DFT results

Task: estimate the r2SCAN on r2SCAN+rVV10 geometries result for a surface W atom (bonded to 10 W, and to 2 C of the adsorbate; 0.1 Å above the adsorbate-free surface's top heavy atom; one of 2 alike) beside the adsorbed product of the step RuCp2 → Ru(C5H5)* + C5H5* on pristine W(110) (surface coverage 0.88 nm⁻²) (remark: the product may have lower forms).
Answer: ground-state Bader charge of W 0.36 e and Bader charge on W in the core-hole state, including the charge of the hole -0.23 e